1. CaSe2O5 in Pbca, S on O's site, site 8c at 0.24 0.13 0.77: DD-RSH-CAM charge-state transition level (2+/0) referenced to the VBM 1.74 eV, charge-state transition level (2+/0) under the CBM 4.84 eV
2. monoclinic Ba3 Bi2 O16 P4 in C2/c, Ba-on-Bi antisite defect (BaBi): r²SCAN with HSE06 band edges (remark: further charges may be stable) number of unpaired electrons in the 0 charge state 1, number of unpaired electrons in the -1 charge state 0.00
3. Zr4CuP in P4/mcc, dilute Al solute: r2SCAN (remark: it replaces P; with a chemical potential of -3.6 eV for the replaced atom) heat of solution ΔH_sol from the pure element -1.61 eV
4. θ-Al2O3 in C2/m, Ga on Al's site next to interstitial H: HSE06 net spin magnetic moment ms at defect charge +1 0 μB, net spin magnetic moment ms at defect charge -1 0 μB
5. zinc-blende gallium phosphide, pair made of Cd replacing Ga and O replacing P (CdGa–OP): HSE06 metastable charge-state transition level (0/−) referenced to the VBM 1.89 eV, metastable charge-state transition level (0/−) under the CBM 0.35 eV, metastable charge-state transition level (−/2−) referenced to the VBM 1.88 eV, metastable charge-state transition level (−/2−) under the CBM 0.36 eV
6. La3Y2ScTe6 in C2/m, (100) surface, ending in LaYTe over Te: r²SCAN+rVV10 surface energy σ 0.6 J m⁻²
7. Rh6Zn5Si in Immm, (011) surface, ending in half a plane of Zn over Rh, Zn and Rh: r2SCAN outward displacement of the outermost Zn atoms relative to the slab centre -0.06 Å
8. L21 Co2FeSi, neutral Si-site vacancy (VSi), Si-rich: r2SCAN (remark: ends as Co on Si's site beside a vacancy of Co) formation energy E_f 2.5 eV
9. triclinic Cl2 Nb1 Se2 in P-1, Se-site vacancy (VSe), 2i, frac. coords. 0.27 0.45 0.15, growth conditions minimizing the defect's E_form: r²SCAN+rVV10 with HSE06 band edges (remark: further charges may be stable) defect formation energy at the valence band maximum (q = 0) 0.26 eV
10. monoclinic Ga1 O4 Ru1(11-1) in P2_1/c, terminated by O over GaRuO2: r2SCAN half the trace of the surface stress tensor (tensile positive) 1.4 N/m
11. Ca3Si8P14 in P21/c, N on P's site, site 4e at 0.42 0.68 0.72, in the growth that favours it most: r²SCAN with HSE06 band edges defect formation energy with EF halfway between the VBM and CBM 1.67 eV
12. thortveitite-type scandium pyrogermanate, Fe replacing Sc (FeSc): r²SCAN with HSE06 band edges (remark: further charges may be stable; The perfect crystal gains by a distortion that a defect or a carrier set off in another calculation, so it is probably unstable at 0 K, and these numbers are for the undistorted form) charge-state transition level (3+/2+) referenced to the VBM 0.58 eV, charge-state transition level (3+/2+) under the CBM 5.75 eV, charge-state transition level (2+/+) referenced to the VBM 1.20 eV, charge-state transition level (2+/+) under the CBM 5.14 eV, charge-state transition level (+/0) referenced to the VBM 1.43 eV, charge-state transition level (+/0) under the CBM 4.91 eV
13. monoclinic Pt1 Se7 Ta2(20-1) in C2/m, terminated by Se (out of TaSe) over half a layer of Se, Ta, Se, half a layer of Se, Pt, Se, Se, Ta (out of TaSe) and Se: r²SCAN+rVV10 surface energy σ 0.4 J m⁻²
14. IrGe4 in P3121, neutral Ir vacancy, Ir-rich: r2SCAN E_f (unrelaxed) 4.05 eV, ΔM_net 0.0 μB
15. rhombohedral As2 K4 Zn1 in R-3m, Zn-site vacancy (VZn): r²SCAN+rVV10 with HSE06 band edges charge-state transition level (+/0) referenced to the VBM 0.79 eV, charge-state transition level (+/0) under the CBM 0.64 eV
16. monoclinic Al11 Ga1 Mg17(11-1) in Cm, terminated by 2 Mg over 2 Al, Mg, 2 Mg, Mg and GaAl2: r2SCAN work function Φ 3.8 eV
17. orthorhombic YB3O6 (yttrium metaborate) in Ibam, Zr replacing Y (ZrY), under the most favorable growth conditions for the defect: r²SCAN with HSE06 band edges defect formation energy with EF halfway between the VBM and CBM 0.74 eV
18. 3R-molybdenum sulfide selenide in R3m, F replacing Se (FSe), under the most favorable growth conditions for the defect: r²SCAN+rVV10 with HSE06 band edges defect formation energy with EF halfway between the VBM and CBM 1.35 eV
19. monoclinic C8H8CuN4NaO2Se4 in P2_1/c: r²SCAN+rVV10 exfoliation energy normalised by in-plane area 26.8 meV Å⁻², E_exfoliation 44 meV per atom, ionisation energy of the monolayer 4.78 eV, electron affinity of the monolayer 3.92 eV
20. cubic zinc indium sulfide in Fd-3m, S-site vacancy (VS): DD-RSH-CAM (remark: further charges may be stable) charge-state transition level (2+/0) referenced to the VBM 2.18 eV, charge-state transition level (2+/0) under the CBM 0.59 eV
21. cubic lutetium oxide(110), terminated by O over LuO, from the bulk band edges: r2SCAN electron affinity χ 1.1 eV [observed: Lu2O3 (Ia-3): electron affinity = 2 eV]
22. cubic MgS (magnesium sulfide) in F-43m, O replacing S (OS): r²SCAN with HSE06 band edges ZPL (e⁻ capture at q = +1) 4.11 eV, Franck–Condon relaxation energy on electron trapping by the +1 charge state 0.68 eV, average phonon energy for electron capture in charge state +1 36 meV, Huang–Rhys factor S (lower bound, electron capture, q = +1) 18.9, classical barrier for nonradiative electron capture in the +1 charge state 4.37 eV, vertical emission energy for radiative electron capture by the +1 state 3.44 eV
23. tetragonal ordered Mg0.2Cd0.8Te in I-4m2, Cd-on-Te antisite defect (CdTe), on the 2c site with fractional coordinates (0, 0.5, 0.25): r²SCAN+rVV10 with HSE06 band edges (remark: further charges may be stable) charge-state transition level (2+/0) referenced to the VBM 0.94 eV, charge-state transition level (2+/0) under the CBM 0.92 eV, charge-state transition level (0/−) referenced to the VBM 1.64 eV, charge-state transition level (0/−) under the CBM 0.23 eV
24. RuAsP in Pmn21, Ge on P's site, in the growth that favours it most: r²SCAN with HSE06 band edges defect formation energy with EF halfway between the VBM and CBM 0.69 eV